Computed values

With RPBE on rescaled rev-vdW-DF2 geometries, we obtain for subsurface interstitial H under the Si-terminated hexagonal MoSi2(10-11) surface (1.4 H atoms/nm², most stable site up to 2.15 Å deep) (remark: the same calculation in rev-vdW-DF2 missed its lab check on pure metals) an absorption energy (H taken from gaseous ½ H2, negative if exothermic) of 0.81 eV and an energy relative to H on the surface of 1.12 eV.